Crystal & Symmetry & Case & Functional & Remark & Result \\
\hline
reaction Al(C2H5)2(EtCp)* → Al(C2H5)(EtCp)* + C2H5* on Al/Co-terminated CoAl(110) & - & - & harmonic transition-state theory on rev-vdW-DF2 & this method missed its lab check on barriers & log10 of the forward rate constant in s⁻¹ (200 °C) 12.5; log10 of the forward rate constant in s⁻¹ (300 °C) 12.5; log10 of the forward rate constant in s⁻¹ (400 °C) 12.5; log10 of the reaction probability per collision from the gas (300 °C) 0.0 \\
tetragonal lithium calcium tantalum oxide Li$_{2}$Ca$_{2}$Ta$_{3}$O$_{10}$ & #139 & r2SCAN-relaxed structure & HSE06 & - & product ρλ of resistivity and mean free path (constant mean free path, along a) 30.8 ×10⁻¹⁶ Ω m²; product ρλ of resistivity and mean free path (constant mean free path, along c) 25500 ×10⁻¹⁶ Ω m²; product ρλ of resistivity and mean free path (constant mean free path, from the conductivity's mean over directions) 46.2 ×10⁻¹⁶ Ω m² \\